With r2SCAN+U, we obtain for LiFeSi$_2$O$_6$ (C2) a shear modulus of 32 GPa and a Young's modulus E of 78 GPa. With DFT-r2SCAN, we obtain for Fe$_2$ZnAl$_3$ (I4$_1$22) a shear modulus of 71 GPa and a Young's modulus E of 172 GPa. Calculations on AuAl (C2/m) with DFT-r2SCAN yield a shear modulus of 35 GPa and a Young's modulus E of 94 GPa. With DFT-r2SCAN, we obtain for Li3MnGe4As2 (Pmmn) a shear modulus of 33 GPa and a Young's modulus E of 82 GPa.